First-principles data

## clean Si(001)-(2×1) with rebonded SB steps, reaction SiH2Cl2(g) → SiHCl2* + H* (dissociative adsorption) at the two atoms of the upper terrace's last dimer (bare Si and bare Si), cell cross-section 4.73 nm² parallel to the surface
transition-state theory on RPBE//r2SCAN+rVV10 results
remark: r2SCAN+rVV10 missed its lab check on barriers; the steps were kept buckled, though a level form with spins is lower in some methods
base-10 logarithm of the per-site rate (s⁻¹, per free site) of barrier crossing from the gas at 1 Torr and 400 °C: -1.9
base-10 logarithm of the per-site rate (s⁻¹, per free site) of barrier crossing from the gas at 1 Torr and 600 °C: -1.1
base-10 logarithm of the per-site rate (s⁻¹, per free site) of barrier crossing from the gas at 1 Torr and 800 °C: -0.6
base-10 logarithm of the per-site rate (s⁻¹, per free site) of barrier crossing from the gas at 1 Torr and 1000 °C: -0.2